DFT results

F-terminated bixbyite In2O3(111) (3.4 F nm⁻²), reaction In(hfac)* + 2 F* → In vacancy + InF2(hfac)(g) at a top In atom (originally bonded to 3 O and 3 F), 1.78 nm² cell; HSE06-D3(BJ)//r²SCAN+rVV10 (remark: not checked against measurements; a state may be metastable); E_des of the etch product 5.44 eV
HfF4(100) surface, reaction Hf(tfac)* + 3 F* → Hf vacancy + HfF3(tfac)(g) (tfac = trifluoroacetylacetonate) at a top Hf atom (originally bonded to 6 F), 1.52 nm² cell; RPBE//r²SCAN+rVV10 (remark: not checked against measurements); E_des of the etch product 0.65 eV
β-ZrF4 (100) surface, reaction ZrI4* → Zr vacancy + ZrI4(g) at a top Zr atom (originally bonded to 6 F), 1.54 nm² cell; rev-vdW-DF2//r²SCAN+rVV10 (remark: not checked against measurements); E_des of the etch product 0.84 eV
surface-fluorinated monoclinic HfO2(-111) (F coverage: 18.3 atoms/nm²), reaction HfBr* + 3 F* → Hf vacancy + HfF3Br(g) at a top Hf atom (originally bonded to already come out onto the surface, 6.3 Å from its site, and has 6 F), in a rebuilt form of the surface, 1.31 nm² cell; r²SCAN+rVV10 (remark: not checked against measurements; the surface has many rebuilt forms, and lower ones may exist; the surface is metastable, as it has a lower form); E_des of the etch product 3.02 eV
YF3(010), reaction Y(C2H5)* + 2 F* → Y vacancy + YF2(C2H5)(g) at a top Y atom (originally bonded to 8 F), 1.66 nm² cell; HSE06-D3(BJ)//r²SCAN+rVV10 (remark: not checked against measurements); E_des of the etch product 5.81 eV
fluorine-passivated β-Ga2O3(010) with 11.6 fluorine atoms per nm², reaction GaCl* + 2 F* → Ga vacancy + GaF2Cl(g) at a top Ga atom (originally bonded to 3 F and 2 O), 1.37 nm² cell; r²SCAN+rVV10 (remark: not checked against measurements; the surface is metastable, as it has a lower form); E_des of the etch product 4.94 eV
a-Al2O3 with an areal fluorine density of 7.2×10¹⁴ cm⁻², reaction AlI* + 2 F* → Al vacancy + AlF2I(g) at a top Al atom (originally bonded to 2 O and 2 F), 1.11 nm² cell; ωB97M-V//r²SCAN+rVV10 (remark: not checked against measurements; one patch of a glass that a learned potential made; the surface is metastable, as it has a lower form); E_des of the etch product 3.16 eV
amorphous GaF3 model, reaction Ga(CH3)2* + F* → Ga vacancy + GaF(CH3)2(g) at a top Ga atom (originally bonded to 5 F), 1.39 nm² cell; r²SCAN+rVV10 (remark: not checked against measurements; a state may be metastable; one site of one small amorphous model); E_des of the etch product 2.37 eV
alpha-AlF3(11-20), reaction AlCl2* + F* → Al vacancy + AlFCl2(g) at a top Al atom (originally bonded to 5 F), 1.39 nm² cell; HSE06-D3(BJ)//r²SCAN+rVV10 (remark: not checked against measurements; a state may be metastable); E_des of the etch product 3.32 eV
β-ZrF4 (100) surface, reaction Zr(hfac)* + 3 F* → Zr vacancy + ZrF3(hfac)(g) at a top Zr atom (originally bonded to 6 F), 1.54 nm² cell; ωB97M-V//r²SCAN+rVV10 (remark: not checked against measurements); E_des of the etch product 4.11 eV
surface-fluorinated monoclinic ZrO2(-111) (F coverage: 18.0 atoms/nm²), reaction Zr(acac)3* + F* → Zr vacancy + ZrF(acac)3(g) at a top Zr atom (originally bonded to already come out onto the surface, 6.4 Å from its site, and has 6 F), in a rebuilt form of the surface, 1.33 nm² cell; HSE06-D3(BJ)//r²SCAN+rVV10 (remark: not checked against measurements; includes a rearrangement of the surface; the surface has many rebuilt forms, and lower ones may exist; the surface is metastable, as it has a lower form); E_des of the etch product 3.97 eV
LaF3(0001), reaction LaCl2* + F* → La vacancy + LaFCl2(g) at a top La atom (originally bonded to 9 F), 1.33 nm² cell; ωB97M-V//r²SCAN+rVV10 (remark: not checked against measurements); E_des of the etch product 6.93 eV
MgCl2(10-14) surface, reaction Mg(hfac)2* → Mg vacancy + Mg(hfac)2(g) at a top Mg atom (originally bonded to 5 Cl), 1.56 nm² cell; ωB97M-V//r²SCAN+rVV10 (remark: not checked against measurements); E_des of the etch product 2.35 eV
CuCl2(001), reaction Cu(PMe3)2* + 2 Cl* → Cu vacancy + CuCl2(PMe3)2(g) at a top Cu atom (originally bonded to 4 Cl), 1.67 nm² cell; RPBE//r²SCAN+rVV10 (remark: not checked against measurements; a lower magnetic state may exist; a state may be metastable; a structure isn't fully relaxed; another spin state is close in energy; includes a change of distant moments; its electronic state is in doubt); E_des of the etch product 0.04 eV
NiCl2(10-14) with one added NiCl2 unit, reaction Ni(PMe3)2* + 2 Cl* → NiCl2(PMe3)2(g) at the added Ni atom (originally bonded to 4 Cl), 1.44 nm² cell; rev-vdW-DF2//r²SCAN+rVV10 (remark: not checked against measurements; another spin state is close in energy); E_des of the etch product 1.62 eV